Simulation summary

Task: estimate the BEEF-vdW result for tetragonal ScPt₂Cd (I4̄m2, #119).
Answer: formation energy per atom -0.8 eV per atom

Task: estimate the GGA-PBEsol result for tetragonal AgAlTe₂ (silver aluminum ditelluride) (I4̄2d, #122).
Answer: minimum optical phonon frequency ω_min at the Γ point (imaginary modes negative) 31.77 1/cm

Task: estimate the MACE-MPA-0 (machine-learned potential) result for Mg4OTe3 (R3m).
Answer: formation energy per atom -1.0 eV per atom

Q: What does LDA give for orthorhombic VRh (Cmmm, #65)?
A: The density of states N(E) averaged over approximately EF ± 0.2 eV is 0.816 states/eV per atom and the mean Fermi speed is 2.824 10⁵ m/s.

Q: What does HSE give for tetragonal InAsO₄ (indium orthoarsenate) (I4₁/a, #88)?
A: The calculated direct band gap is 3.530 eV.

Task: estimate the HISS result for tetragonal BaMn₂Sn₂ (I4/mmm, #139).
Answer: magnetic moment per atom 0.0 μ_B/atom

Task: estimate the r²SCAN result for orthorhombic ordered AlP₀.₅Sb₀.₅ (Pmc2₁, #26).
Answer: cell length a 4.101 Å, b lattice parameter 7.115 Å, lattice parameter c 6.753 Å, theoretical density 3.484 g/cm^3, mean NN distance 2.452 Å and min. Al–1NN distance 2.379 Å

Q: What does r²SCAN give for tetragonal CaY₂AlO (P4/mmm, #123)?
A: The density of states N(E) averaged over approximately EF ± 0.2 eV is 0.402 states/eV per atom, the directionally averaged bare plasma frequency is 3.071 eV, the basal-plane Drude plasma energy ħω_p is 3.237 eV, the intraband plasma frequency ωp (E ∥ c) is 2.707 eV, the ⟨ρλ⟩ (orientational average) is 23.43 10⁻¹⁶ Ω m² and the basal-plane resistivity scaling figure of merit (ρ0λ) is 20.79 10⁻¹⁶ Ω m².

Q: What does Stillinger-Weber (force field) give for rhombohedral CdHgZn₃Se₅ (R3m, #160)?
A: The volume per atom is 25 A^3/atom.

Task: estimate the optB86b-vdW result for hexagonal Au₅In (P6̄m2, #187).
Answer: density of states N(E) averaged over approximately EF ± 0.2 eV 0.298 states/eV per atom

Q: What does PET-MAD-S 1.6 (machine-learned potential) give for tetragonal HgPdAu₆ (I4/mmm, #139)?
A: The bulk modulus B is 117 GPa.

Task: estimate the r²SCAN result for SrCP2 (R-3m).
Answer: formation energy per atom -0.2 eV per atom